Calculated properties

| crystal | case | functional | remark | result |
|---|---|---|---|---|
| thermal ALD of Co on Co(0001) from Co(Me-amd)2, then HCHO | doses: 10 Pa for 2 s then 100 Pa for 10 s, with 5 s purges, Me-amd: N,N'-dimethylacetamidinate | a mean-field microkinetic model on RPBE//rev-vdW-DF2 (worse than guessing on published processes) | this model missed its lab check; the model has no sink for the precursor's carbon, so any that stays limits growth; saturation is unsure, as dense layers rebuild the surface; no growth of Co; that may be false, as this functional puts deposition too far uphill | net number of Co atoms deposited per unit area per cycle at 100 °C 0.00 atoms/nm²; net number of Co atoms deposited per unit area per cycle at 200 °C 0.00 atoms/nm²; net number of Co atoms deposited per unit area per cycle at 300 °C 0.00 atoms/nm²; net number of Co atoms deposited per unit area per cycle at 400 °C 0.00 atoms/nm² |
| thermal atomic layer deposition of CoSi2 on Co/Si-terminated CoSi2(110), first dose [Co(iPr-amd)2], second dose SiH3CH3 | doses: 10 Pa for 2 s then 100 Pa for 10 s, with 5 s purges, iPr-amd: N,N'-diisopropylacetamidinate | a mean-field microkinetic model on RPBE//rev-vdW-DF2 (worse than guessing on published processes) | this model missed its lab check; the precursor already loosens a ligand as it lands; the model has no sink for the precursor's carbon, so any that stays limits growth; the precursor may be bound too weakly, as this method favours another spin; no growth of CoSi2, with solid SiC favoured; that may be false, as this functional puts deposition too far uphill; not yet steady | net number of Co atoms deposited per unit area per cycle at 100 °C 0.00 atoms/nm²; net number of Si atoms deposited per unit area per cycle at 100 °C 0.0081 atoms/nm² |